DFT results

formula & space group & system & experiment & functional & length of lattice vector a [Å] & lattice parameter c [Å] & density ρ [g cm⁻³] & ⟨d$_{NN}$⟩ [Å] & minimum distance from C to its nearest neighbors [Å] & first-shell C bond distance (max.) [Å] \\
\hline
NiCO3 & R-3c & +1% biaxial strain in the (0001) plane & unstrained NiCO3 (R-3c): density = 4.39 g/cm³ (298 K); unstrained NiCO3 (calcite type, R-3c): a = 4.598, c = 14.723 Å (299 K, X-ray diffraction) & DFT (r2SCAN) & 4.643 & 14.48 & 4.375 & 1.449 & 1.292 & 1.292 \\